{"formula": "CsWOBr4", "sg": "C2, no. 5", "xc": "r2SCAN+U+rVV10", "hole effective mass along a [m_e]": 1.2, "b-axis hole effective mass [m_e]": 11, "hole effective mass m_h* normal to the (001) plane [m_e]": 41}
{"formula": "Fe(C3H6O)2(SCN)2", "sg": "P-1, no. 2", "xc": "r2SCAN+rVV10", "hole effective mass along a [m_e]": 4.0}
{"formula": "C14H14N4O2", "sg": "P-1", "xc": "r2SCAN+rVV10", "effective mass of holes at 21° to the ac-plane normal [m_e]": 35}
{"formula": "AgPdF4", "sg": "C2/c, no. 15", "xc": "r²SCAN", "m* of holes at 8° from the normal to (100) [m_e]": 4.2, "hole eff. mass (8° from c) [m_e]": 13, "b-axis hole effective mass [m_e]": 26}
{"formula": "Ag2BeGeO4", "sg": "I-4, no. 82", "xc": "r²SCAN", "m* of holes parallel to the (001) plane [m_e]": 2.4, "c-axis hole mass m_h,c [m_e]": 35}
{"formula": "Hf2N2S", "sg": "P63/mmc, no. 194", "xc": "r²SCAN", "m* of holes parallel to the (001) plane [m_e]": 0.59, "c-axis hole mass m_h,c [m_e]": 0.35}
{"formula": "Bi2GeO5", "sg": "Pnma, no. 62", "xc": "r²SCAN", "b-axis hole effective mass [m_e]": 0.57, "hole effective mass along a [m_e]": 2.3}
{"formula": "ZnGe2F6", "sg": "C2/c, no. 15", "xc": "r2SCAN+rVV10", "hole eff. mass (15° from c) [m_e]": 1.0, "b-axis hole effective mass [m_e]": 2.1, "m* of holes at 15° from the normal to (100) [m_e]": 5.1}
{"formula": "vanadium dioxide", "sg": "P1, no. 1", "xc": "r2SCAN+U", "effective mass of holes in a direction inclined at 18° to [110] [m_e]": 6.1, "effective mass of holes in a direction inclined at 5° to [1−11] [m_e]": 7.0, "effective mass of holes in a direction inclined at 12° to [10−1] [m_e]": 10}
{"formula": "2H-LiTaS2", "sg": "P63/mmc, no. 194", "xc": "r²SCAN", "m* of holes parallel to the (001) plane [m_e]": 0.56, "c-axis hole mass m_h,c [m_e]": 0.58}
{"formula": "Rb2Li3I5", "sg": "C2/m, no. 12", "xc": "r2SCAN+rVV10", "hole eff. mass (10° from c) [m_e]": 0.61, "b-axis hole effective mass [m_e]": 3.2, "m* of holes at 10° from the normal to (100) [m_e]": 4.2}
{"formula": "Ca2MgAl2Si3O12", "sg": "P1", "xc": "r²SCAN", "effective mass of holes in a direction inclined at 2° to [111] [m_e]": 6.8, "effective mass of holes in a direction inclined at 13° to [1−10] [m_e]": 18, "effective mass of holes in a direction inclined at 9° to [10−1] [m_e]": 36}